amorphous Ga-Zn oxide (Ga:Zn = 5:1), O atom (bonded to 3 Ga at 1.84 to 2.02 Å), defect-free, quenched sample 4
functional: r2SCAN with semicore states
remark: such values missed their lab check; a learned potential made the glass
¹⁷O quadrupole coupling constant (C_Q): -4.82 MHz

non-crystalline In–Ga–Zn oxide with [In]:[Ga]:[Zn] = 3:2:1, O atom (bonded to 3 In and 1 Ga at 1.92 to 2.24 Å), no defects, quench #5
functional: LAK on r2SCAN geometries
remark: such values missed their lab check; a learned potential made the glass
¹⁷O quadrupole coupling constant (C_Q): -1.44 MHz

amorphous In-Ga oxide (In:Ga = 3:1), O atom (bonded to 2 In and 1 Ga; 1.64 Å from the defect) at interstitial H (charge -1; as a hydroxyl; nearest metals Ga at 2.3 Å, Ga at 2.4 Å, In at 2.8 Å, In at 3.0 Å and In at 3.1 Å)
functional: DFT (r2SCAN)
remark: such values missed their lab check; a learned potential made the glass; it may ionize in a larger cell; metals trap two of the electrons, and in HSE06 such forms are almost never as stable as charge +1
¹⁷O quadrupole coupling constant (C_Q): 3.53 MHz
EFG asymmetry parameter η: 0.77

amorphous In-Ga-Zn oxide (In:Ga:Zn = 3:1:1), O atom (bonded to 1 In, 1 Ga and 1 Zn; 3.38 Å from the defect) at an O vacancy holding one H (charge -1; as H on metal; the missing O was bonded to 2 In and 1 Ga; nearest metals In at 2.0 Å, Ga at 2.2 Å, In at 2.3 Å, In at 3.4 Å and Ga at 3.6 Å)
functional: DFT (r2SCAN)
remark: such values missed their lab check; a learned potential made the glass; metals trap two of the electrons, and in HSE06 such forms are almost never as stable as charge +1
¹⁷O quadrupole coupling constant (C_Q): 5.29 MHz
EFG asymmetry parameter η: 0.76

amorphous In-Ga-Zn oxide (In:Ga:Zn = 1:3:6), O atom (bonded to 1 In, 1 Ga and 1 Zn; 3.90 Å from the defect) at interstitial H (charge -1; as a hydroxyl; nearest metals Ga at 2.3 Å, Zn at 2.3 Å, Zn at 2.6 Å, Zn at 2.7 Å and Zn at 2.8 Å)
functional: HSE06 on r2SCAN geometries
remark: such values missed their lab check; a learned potential made the glass; metals trap two of the electrons, and in HSE06 such forms are almost never as stable as charge +1
¹⁷O quadrupole coupling constant (C_Q): 6.05 MHz

amorphous In-Zn oxide (In:Zn = 1:2), O atom (bonded to 1 In and 3 Zn; 3.96 Å from the defect) at interstitial H (charge +1; as a hydroxyl; nearest metals Zn at 2.4 Å, Zn at 2.5 Å, Zn at 2.6 Å, In at 2.7 Å and Zn at 3.0 Å)
functional: DFT (r2SCAN)
remark: such values missed their lab check; a learned potential made the glass
¹⁷O quadrupole coupling constant (C_Q): 2.63 MHz
EFG asymmetry parameter η: 0.79

non-crystalline In-Zn oxide of metal composition In:Zn = 1:5, O atom (bonded to 1 In and 3 Zn; 3.42 Å from the defect) at an O vacancy (charge +2; the missing O was bonded to 4 Zn; nearest metals Zn at 1.9 Å, Zn at 2.0 Å, Zn at 2.1 Å, Zn at 2.9 Å and Zn at 3.3 Å)
functional: DFT (r2SCAN)
remark: such values missed their lab check; a learned potential made the glass
¹⁷O quadrupole coupling constant (C_Q): 2.57 MHz
EFG asymmetry parameter η: 0.57

non-crystalline In–Ga–Zn oxide with [In]:[Ga]:[Zn] = 1:2:1, O atom (bonded to 1 Ga and 3 Zn at 1.87 to 2.06 Å), no defects, quench #7
functional: r2SCAN with semicore states
remark: such values missed their lab check; a learned potential made the glass
¹⁷O quadrupole coupling constant (C_Q): -2.78 MHz